According to rVV10, V2CdBr6 [C2/m] (remark: not the ground state) has an electron effective mass m* of 0.37 m0.
According to r²SCAN, the (11-20) surface of La3GeS2 [P-3m1] (10.6 Å film) has a mean density of states in a window of roughly ±0.2 eV centred on EF of 0.364 states/eV per atom.
At the HSEsol level, Ca3Cu7Ga2 [C2/m] shows a mean density of states in a window of roughly ±0.4 eV centred on EF of 0.377 states/eV per atom.
At the DD-r²SCANH level, K2SBr5Cl [I4mm] shows a computed VBM–CBM gap of 2.95 eV.
According to HSE06, Cs2Sb2Al2O7 [P-3m1] has a length of lattice vector a of 5.725 angstrom, a c of 9.103 angstrom, a ρ of 4.339 g/cm3, a mean nearest-neighbour distance of 1.997 angstrom and a smallest interatomic separation of 1.708 angstrom.
At the r²SCAN level, BeCu2I4 [I-42m] shows a length of lattice vector a of 6.057 angstrom and a c of 11.33 angstrom.
According to HSE06, the (110) surface of ZrPtPdIn [F-43m] (9.3 Å film) (remark: doubtful: it includes the strain energy of another functional's geometry) has a γ_surf of 1.42 J/m^2.
At the r²SCAN level, a (1 0 0)-oriented V4N3 surface [I4/mmm] (8.1 Å thick film) shows a γ_surf of 1.42 J/m^2.
At the SG4 level, a (0 1 0)-oriented La2RhGa surface [P2_1/m] (7.8 Å thick film) shows a mean density of states in a window of roughly ±0.2 eV centred on EF of 0.971 states/eV per atom.
At the SevenNet-0 (machine-learned potential) level, Y2CuGa [Fm-3m] shows an average volume per atom of 22.2 A^3/atom.
According to GGA-PBEsol, neutral antisite gallium on the aluminum sublattice (3-fold site) in Ga5Al2N5P2 [P1] (simulation box of 28 atoms) has a computed HOMO-LUMO gap of 0.000 eV.
At the rev-vdW-DF2 level, platinum on the rhenium site in ReSTe [I-4m2] (on 1 of 8 sublattice sites) shows a computed HOMO-LUMO gap of 0.000 eV.
At the WC level, Sb substituting for Pt in Tl2PtCl4Br2 [I4/mmm] (1 in 4) (remark: doubtful: the moment doesn't fit the electron count, so bands are partly filled on this k-mesh) shows a net spin magnetisation per cell of 0.889 μB and a maximum spin magnetic moment on a single atom of 0.159 μB.
According to PET-OMat-S (machine-learned potential), Hf5Fe4Al [P4/mmm] has a G_Hill of 57.86 GPa, a Young's modulus (Voigt–Reuss–Hill average) of 152.9 GPa, a C11 of 239.9 GPa, a C12 of 78.39 GPa, a C13 of 118.1 GPa and a C33 of 178.8 GPa.
According to r²SCAN, a (0 1 0)-oriented Y3Pt2Si3 surface [Cmcm] (10.3 Å thick film) has an electron work function of 3.19 eV.
According to r²SCAN, a (1 0 0)-oriented RhSnTe surface [P2_1/c] (11.8 Å thick film) has a mean nearest-neighbour distance of 2.607 angstrom, a separation of the film's two opposite outermost atomic planes of 10.10 angstrom and a smallest interatomic separation of 2.541 angstrom.